Simulation summary

Formula; Symmetry; Theory; Result
K2Ga2As2O7; Imm2, #44; r²SCAN; "hole mass (along b) 0.84 m_e; hole mass (along a) 6.0 m_e"
K2Er2NpSe6; C2/m, #12; r2SCAN+rVV10; "hole mass (along b) 2.4 m_e; hole mass (along a) 6.0 m_e"
CdBeS2; I-42d; r²SCAN; "hole mass (in the ab plane) 0.93 m_e; hole mass (along c) 0.77 m_e"
Ho3ReO7; C222_1, #20; r²SCAN; "hole mass (along c) 1.6 m_e; hole mass (along b) 4.6 m_e; hole mass (along a) 7.6 m_e"
C10H8N4O3S; P21; r2SCAN+rVV10; "hole mass (along a) 6.8 m_e; hole mass (along b) 7.3 m_e"
ZnCo3Fe8O16; P-4m2, #115; r2SCAN+U; "hole mass (in the ab plane) 1.4 m_e; hole mass (along c) 5.9 m_e"
SiPF; R3m, #160; r2SCAN+rVV10; "hole mass (in the ab plane) 0.71 m_e; hole mass (along c) 12 m_e"
RbMn2Cl5; Cmcm, #63; r2SCAN+U+rVV10; "hole mass (along b) 14 m_e; hole mass (along c) 16 m_e"
Rb2UAs2S6; C2/m, #12; r2SCAN+rVV10; "hole mass (along b) 1.1 m_e; hole mass (along c) 1.4 m_e; hole mass (normal to the bc plane) 11 m_e"
C5H11N13O7; P-1, #2; r2SCAN+rVV10; "hole mass (at 12° from c) 4.9 m_e; hole mass (at 12° from the normal to the bc plane) 17 m_e; hole mass (at 2° from the normal to the ac plane) 44 m_e"
Y2AgAuSe4; P-6m2, #187; r2SCAN+rVV10; "hole mass (in the ab plane) 0.59 m_e; hole mass (along c) 0.60 m_e"
NaAg2F3; Pmmn; r²SCAN; "hole mass (along c) 1.1 m_e; hole mass (along a) 5.4 m_e; hole mass (along b) 18 m_e"
C6H8N6O4; P-1, #2; r2SCAN+rVV10; "hole mass (at 8° from [011]) 3.5 m_e; hole mass (at 19° from [11−1]) 18 m_e; hole mass (at 11° from the normal to the bc plane) 48 m_e"
K4SnBr6; R-3c, #167; r2SCAN+rVV10; "hole mass (in the ab plane) 3.3 m_e; hole mass (along c) 2.0 m_e"
Ra3PoSe2; P-3m1; r2SCAN+rVV10; "hole mass (in the ab plane) 1.1 m_e; hole mass (along c) 4.2 m_e"
AcTcO4Br; C2/m; r²SCAN; hole mass (at 2° from a) 47 m_e
double perovskite Sr2NiUO6; -; r2SCAN+U; "hole mass (along b) 1.0 m_e; hole mass (along a) 1.6 m_e; hole mass (normal to the ab plane) 3.9 m_e"
FrTl5F6; C2/m, #12; r²SCAN; "hole mass (along b) 1.0 m_e; hole mass (at 15° from [101]) 2.0 m_e; hole mass (at 14° from [10−1]) 3.2 m_e"
RbCdCl2F; P4/mmm; r2SCAN+rVV10; "hole mass (in the ab plane) 0.51 m_e; hole mass (along c) 25 m_e"
Rb2ZrMo3O12; C2/c; r²SCAN; "hole mass (along b) 12 m_e; hole mass (at 15° from a) 33 m_e; hole mass (at 15° from the normal to the ab plane) 41 m_e"
Mg2Hg2RuO6; C2/m, #12; r²SCAN; "hole mass (at 5° from c) 2.5 m_e; hole mass (along b) 10 m_e; hole mass (at 5° from the normal to the bc plane) 22 m_e"
C6H12ClNO3; P2_1, #4; r2SCAN+rVV10; "hole mass (at 5° from a) 7.5 m_e; hole mass (along b) 8.5 m_e; hole mass (at 5° from the normal to the ab plane) 20 m_e"
ScZrV2O6; P1, #1; r2SCAN+U; "hole mass (at 2° from c) 3.9 m_e; hole mass (at 25° from b) 40 m_e"
LiAgIn2S4; I-4, #82; r²SCAN; "hole mass (in the ab plane) 1.3 m_e; hole mass (along c) 1.5 m_e"
ZnAu2I4; I-42m, #121; r2SCAN+rVV10; "hole mass (in the ab plane) 0.72 m_e; hole mass (along c) 0.96 m_e"
CsNbSBr4; C2, #5; r2SCAN+rVV10; "hole mass (along b) 1.6 m_e; hole mass (at 4° from [10−1]) 3.0 m_e; hole mass (at 24° from [101]) 6.1 m_e"
Cs4La3SmSe8; R-3m, #166; r2SCAN+rVV10; "hole mass (in the ab plane) 0.79 m_e; hole mass (along c) 3.5 m_e"
LiFeP2O7; C2, #5; r2SCAN+U; "hole mass (at 25° from [101]) 1.7 m_e; hole mass (along b) 9.3 m_e; hole mass (at 4° from [10−1]) 13 m_e"
Rb3BaZn2F9; P-3m1, #164; r²SCAN; "hole mass (in the ab plane) 2.0 m_e; hole mass (along c) 1.7 m_e"
Rb2ZrCl4F2; C2/m, #12; r2SCAN+rVV10; "hole mass (along b) 2.4 m_e; hole mass (at 16° from the normal to the bc plane) 2.6 m_e; hole mass (at 16° from c) 6.2 m_e"
Ag2HgSiTe3Se; Cm; r2SCAN+rVV10; "hole mass (along b) 0.15 m_e; hole mass (at 8° from the normal to the ab plane) 0.51 m_e; hole mass (at 8° from a) 2.8 m_e"
Er6NiI10; P-1, #2; r2SCAN+rVV10; "hole mass (at 10° from [1−10]) 0.84 m_e; hole mass (at 25° from [110]) 1.9 m_e; hole mass (at 8° from the normal to the ab plane) 7.3 m_e"